RhIn2 in Fm-3m by HSE06 hybrid DFT -> average volume per atom 21 A^3/atom
Ge3S5Te in P3m1 by rev-vdW-DF2 -> average volume per atom 21 A^3/atom
W2RuCo in P4/mmm by r2SCAN-L -> average volume per atom 14 A^3/atom
Ca3La3As2PS3 in Cm, on the lattice of Ca3Y3As2PS3 by HSE06 hybrid DFT -> theoretical electronic band gap 0.9 eV
Pd2GeS6 in C2/m by MS-PBEl (remark: doubtful: it includes the strain energy of another functional's geometry) -> formation enthalpy -0.2 eV per atom
Ag3PSe4 in Pmn21, -0.8% biaxial strain in the (100) plane by HSE06 hybrid DFT (remark: doubtful: this method may have relaxed the cell to another structure than the given one) -> average volume per atom 25 A^3/atom
In2Se in C2/m by r2SCAN meta-GGA (remark: doubtful: it includes the strain energy of another functional's geometry) -> formation enthalpy -0.3 eV per atom
Cs3RhCl6 in R-3 by PET-MAD-S 1.6 (machine-learned potential) -> arithmetic mean of the Voigt and Reuss shear moduli 3.97 GPa, Hill-averaged Young's modulus 11.04 GPa, C11 27.97 GPa, C12 13.11 GPa, C13 12.97 GPa, C33 19.33 GPa